First-principles data

r2SCANh predicts that β-aluminum titanate (Cmcm) has a volume of 10.1 Å³/atom.